| compound | case | method | remark | result |
|---|---|---|---|---|
| GaAs(110), with one OH on each top Ga and one H on each top As | Si atom (in SiH3; bonded to 3 H, and to O of the surface) of the adsorbed product of the step O-H* + SiH3(NiPr2) → O-SiH3* + HNiPr2, coverage 0.74 per nm² | HSE06 ΔSCF on r2SCAN+rVV10 geometries | its lab check passed, but had no case like this; the surface is metastable, as it has a lower form; the product may have lower forms | core-level Si 2p3/2 binding energy (from the vacuum level of the adsorbate-free surface, calibrated to one measured line) 105.85 eV |
| clean (110) surface of tungsten | Si atom (bonded to N and 3 C) of intact adsorbed SiMe3(NEt2), adsorption density 0.88 nm⁻² | PBEsol ΔSCF on r2SCAN+rVV10 geometries | its lab check passed, but had no case like this; the hole is probably overscreened in this small cell | core-level Si 2p3/2 binding energy (from the Fermi level, calibrated to one measured line) 101.18 eV |
| bare C54-phase TiSi2(001) | surface Si atom (bonded to 3 Ti, and to O of the adsorbate; 0.1 Å above the adsorbate-free surface's top heavy atom) beside reacted MoOCl4 (split into Cl2Mo (on Si and Ti), O (on Si and Ti) and 2 × Cl (on Ti)), adsorption density 0.64 nm⁻² | RPBE ΔSCF on r2SCAN+rVV10 geometries | its lab check passed, but had no case like this; the thin slab distorts; the surface is metastable, as it has a lower form; other products may be lower | core-level Si 2p3/2 binding energy (from the Fermi level, calibrated to one measured line) 99.92 eV; core-level Si 2p3/2 binding-energy shift (relative to the substrate's own line) 0.84 eV |
| uncovered (100) face of Si0.5Ge0.5, reconstructed into asymmetric dimers with primitive (2×2) periodicity | surface Si atom (bonded to Si and 2 Ge, and to F of the adsorbate; 0.5 Å below the adsorbate-free surface's top heavy atom) beside reacted F2 (split into 2 × F (on Si)), adsorption density 0.82 nm⁻² | HSE06 ΔSCF on r2SCAN+rVV10 geometries | one random arrangement of the alloy; other products may be lower | core-level Si 2p3/2 binding energy (from the vacuum level of the adsorbate-free surface, calibrated to one measured line) 105.37 eV; core-level Si 2p3/2 binding-energy shift (relative to the substrate's own line) 1.14 eV |
| adsorbate-free 4H-SiC(11-20) surface | Si atom (bonded to 3 C and Cl) of intact adsorbed SiMe3Cl, adsorption density 0.93 nm⁻² | HSE06 ΔSCF on r2SCAN+rVV10 geometries | its lab check passed, but had no case like this; at best metastable, as a reacted form is lower; less sure, as electrons probably drifted into a level that the hole pulls down | core-level Si 2p3/2 binding energy (from the vacuum level of the adsorbate-free surface, calibrated to one measured line) 107.23 eV; core-level Si 2p3/2 binding-energy shift (relative to the substrate's own line) 1.66 eV |
| pristine β-Si3N4(0001) | surface Si atom (bonded to 3 N, and to Mo of the adsorbate; 0.1 Å below the adsorbate-free surface's top heavy atom) beside intact adsorbed Mo(CO)6, adsorption density 0.67 nm⁻² | PBEsol ΔSCF on r2SCAN+rVV10 geometries | its lab check passed, but had no case like this; the surface is metastable, as it has a lower form; at best metastable, as a reacted form is lower | core-level Si 2p3/2 binding energy (from the vacuum level of the adsorbate-free surface, calibrated to one measured line) 107.09 eV; core-level Si 2p3/2 binding-energy shift (relative to the substrate's own line) 0.36 eV |
| bare Si(100), with buckled dimers (p(2×2)) | Si atom (in C8H21N2Si; bonded to H and 2 N, and to Si of the surface) of reacted SiH2(NHtBu)2 (split into C8H21N2Si (on Si) and H (on Si)), coverage 0.42 per nm² | PBEsol ΔSCF on r2SCAN+rVV10 geometries | its lab check passed, but had no case like this; other products may be lower | core-level Si 2p3/2 binding energy (from the vacuum level of the adsorbate-free surface, calibrated to one measured line) 106.08 eV; core-level Si 2p3/2 binding-energy shift (relative to the substrate's own line) 1.74 eV |
| Mo(110) with half a monolayer of O adsorbed at three-fold hollows in a (2×1) pattern | Si atom (in C8H21N2Si; bonded to H and 2 N, and to O of the surface) of reacted SiH2(NEt2)2 (split into C8H21N2Si (on O) and H (on Mo)), adsorption density 0.55 nm⁻² | RPBE ΔSCF on r2SCAN+rVV10 geometries | its lab check passed, but had no case like this; other products may be lower | core-level Si 2p3/2 binding energy (from the Fermi level, calibrated to one measured line) 101.23 eV |
| amorphous InGaZnO4 with 6.9 OH per nm² | Si atom (in C2H7NSi; bonded to H and N, and to 2 O of the surface) of the adsorbed product of the step O-H* + O-SiH(NMe2)2* → (O)2SiH(NMe2)* + HNMe2 (earlier: SiH(NMe2)3 binds at O-H and loses NMe2 as HNMe2), coverage 0.86 per nm² | PBEsol ΔSCF on r2SCAN+rVV10 geometries | its lab check passed, but had no case like this; one small patch, and a learned potential made the glass; the surface is metastable, as it has a lower form; the product may have lower forms | core-level Si 2p3/2 binding energy (from the vacuum level of the adsorbate-free surface, calibrated to one measured line) 105.81 eV |
| fluorinated wurtzite ZnO(10-10) (F coverage 11.9 nm⁻²) | Si atom (bonded to 2 N and 2 C) of intact adsorbed SiMe2(NMe2)2, adsorption density 0.75 nm⁻² | PBEsol ΔSCF on r2SCAN+rVV10 geometries | its lab check passed, but had no case like this; the surface is metastable, as it has a lower form; a bond of the surface opens | core-level Si 2p3/2 binding energy (from the vacuum level of the adsorbate-free surface, calibrated to one measured line) 107.56 eV |
| p(2×2) asymmetric-dimer reconstruction of clean Ge(100) | Si atom (bonded to 3 H and N; one of 3 alike) of intact adsorbed trisilylamine, adsorption density 0.78 nm⁻² | r2SCAN ΔSCF on r2SCAN+rVV10 geometries | its lab check passed, but had no case like this; at best metastable, as a reacted form is lower | core-level Si 2p3/2 binding energy (from the vacuum level of the adsorbate-free surface, calibrated to one measured line) 106.44 eV |
| 0.25 ML O(fcc)/Ir(111)-(2×2) | Si atom (bonded to F and 3 C) of intact adsorbed SiMe3F, adsorption density 0.98 nm⁻² | RPBE ΔSCF on r2SCAN+rVV10 geometries | its lab check passed, but had no case like this; the hole is probably overscreened in this small cell | core-level Si 2p3/2 binding energy (from the Fermi level, calibrated to one measured line) 101.10 eV |
| zinc-blende ZnS(110) with 1 H2S per top Zn (⅓ dissociated into SH and H) | Si atom (in C5H16NSi, which has no bond to the surface; bonded to 3 C and N) of reacted SiMe3(NMe2) (turned into C5H16NSi (with H from the slab, with no bond to the surface)), adsorption density 0.82 nm⁻² | PBEsol ΔSCF on r2SCAN+rVV10 geometries | its lab check passed, but had no case like this; the surface is metastable, as it has a lower form; other products may be lower | core-level Si 2p3/2 binding energy (from the vacuum level of the adsorbate-free surface, calibrated to one measured line) 107.06 eV |
| clean NiSi(010) (Pnma setting, b the shortest axis) | surface Si atom (bonded to 4 Ni and Si, and to N of the adsorbate; 0.1 Å above the adsorbate-free surface's top heavy atom; one of 2 alike) beside reacted Ta(NMe2)5 (split into C8H24N4Ta (on Ni and Si) and C2H6N (on Ni and Si)), adsorption density 0.44 nm⁻² | PBEsol ΔSCF on r2SCAN+rVV10 geometries | its lab check passed, but had no case like this; the thin slab distorts; the surface is metastable, as it has a lower form; other products may be lower | core-level Si 2p3/2 binding energy (from the Fermi level, calibrated to one measured line) 100.05 eV; core-level Si 2p3/2 binding-energy shift (relative to the substrate's own line) 0.29 eV |
| OH-terminated m-HfO2(-111) (terminal OH: 2.3 nm⁻², bridging OH: 2.3 nm⁻²) | Si atom (in C4H11O3Si; bonded to 3 O, and to 2 O of the surface) of the adsorbed product of the step O-Si(OEt)3* + H2O → O-Si(OH)(OEt)2* + EtOH (earlier: Si(OEt)4 binds at O-H and loses OEt as EtOH), adsorption density 0.76 nm⁻² | r2SCAN ΔSCF on r2SCAN+rVV10 geometries | its lab check passed, but had no case like this; the product may have lower forms | core-level Si 2p3/2 binding energy (from the vacuum level of the adsorbate-free surface, calibrated to one measured line) 107.25 eV |
| clean AlN(10-10) | Si atom (in C2H8NSi; bonded to 2 H and N, and to N of the surface) of reacted SiH3(NMe2) (split into C2H8NSi (on Al and N) and H (on Al)), adsorption density 1.08 nm⁻² | HSE06 ΔSCF on r2SCAN+rVV10 geometries | its lab check passed, but had no case like this; other products may be lower | core-level Si 2p3/2 binding energy (from the vacuum level of the adsorbate-free surface, calibrated to one measured line) 106.40 eV |
| clean Cu2O(111) | Si atom (in Cl4Si2; bonded to 2 Cl and Si, and to O of the surface; one of 2 alike) of reacted Si2Cl6 (split into Cl4Si2 (on Cu and O) and 2 × Cl (on Cu)), adsorption density 0.81 nm⁻² | PBEsol ΔSCF on r2SCAN+rVV10 geometries | its lab check passed, but had no case like this; another termination may be more stable; the surface is metastable, as it has a lower form; other products may be lower; less sure, as electrons probably drifted into a level that the hole pulls down | core-level Si 2p3/2 binding energy (from the vacuum level of the adsorbate-free surface, calibrated to one measured line) 107.01 eV |
| (-111)-oriented monoclinic ZrO2 after surface hydroxylation (4.5 × 10¹⁴ OH/cm² in bridging sites) | Si atom (bonded to 2 H and 2 N, and to O of the surface) of intact adsorbed SiH2(NEt2)2, adsorption density 0.75 nm⁻² | PBEsol ΔSCF on r2SCAN+rVV10 geometries | its lab check passed, but had no case like this; a bond of the surface opens | core-level Si 2p3/2 binding energy (from the vacuum level of the adsorbate-free surface, calibrated to one measured line) 105.62 eV |
| clean (111) surface of platinum | Si atom (in H3NSi3; bonded to H and N, and to 3 Pt of the surface; one of 3 alike) of reacted trisilylamine (split into H3NSi3 (on Pt) and 6 × H (on Pt)), adsorption density 0.94 nm⁻² | RPBE ΔSCF on r2SCAN+rVV10 geometries | its lab check passed, but had no case like this; other products may be lower | core-level Si 2p3/2 binding energy (from the Fermi level, calibrated to one measured line) 100.16 eV |
| α-quartz-type SiO2(10-10) with a vicinal silanol density of 7.6 per nm² | Si atom (in C5H16NSi, which has no bond to the surface; bonded to N and 3 C) of reacted SiMe3(NMe2) (turned into C5H16NSi (with H from the slab, with no bond to the surface)), adsorption density 0.76 nm⁻² | HSE06 ΔSCF on r2SCAN+rVV10 geometries | its lab check passed, but had no case like this; other products may be lower | core-level Si 2p3/2 binding energy (from the vacuum level of the adsorbate-free surface, calibrated to one measured line) 107.34 eV; core-level Si 2p3/2 binding-energy shift (relative to the substrate's own line) -1.49 eV |
| clean α-Al2O3(0001) slab | Si atom (in C2H6ClSi; bonded to 2 C and Cl, and to O of the surface) of reacted SiMe2Cl2 (split into C2H6ClSi (on O) and Cl (on Al)), adsorption density 0.73 nm⁻² | HSE06 ΔSCF on r2SCAN+rVV10 geometries | its lab check passed, but had no case like this; other products may be lower | core-level Si 2p3/2 binding energy (from the vacuum level of the adsorbate-free surface, calibrated to one measured line) 106.86 eV |
| clean Si-Co-Si trilayer-terminated CoSi2(111) | surface Si atom (bonded to 3 Co and Si, and to Br and Ti of the adsorbate; level with the adsorbate-free surface's top heavy atom) beside reacted TiBr4 (split into Br3Ti (on Co and Si) and Br (on Co and Si)), adsorption density 0.91 nm⁻² | PBEsol ΔSCF on r2SCAN+rVV10 geometries | its lab check passed, but had no case like this; other products may be lower | core-level Si 2p3/2 binding energy (from the Fermi level, calibrated to one measured line) 99.67 eV; core-level Si 2p3/2 binding-energy shift (relative to the substrate's own line) 0.10 eV |
| clean (110) surface of tantalum | Si atom (bonded to 2 N and 2 C) of intact adsorbed SiMe2(NMe2)2, adsorption density 0.81 nm⁻² | RPBE ΔSCF on r2SCAN+rVV10 geometries | its lab check passed, but had no case like this; at best metastable, as a reacted form is lower | core-level Si 2p3/2 binding energy (from the Fermi level, calibrated to one measured line) 102.06 eV |
| clean (100) surface of copper | Si atom (bonded to 3 C and Cl) of intact adsorbed SiMe3Cl, adsorption density 0.99 nm⁻² | r2SCAN ΔSCF on r2SCAN+rVV10 geometries | its lab check passed, but had no case like this; the hole is probably overscreened in this small cell | core-level Si 2p3/2 binding energy (from the Fermi level, calibrated to one measured line) 101.63 eV |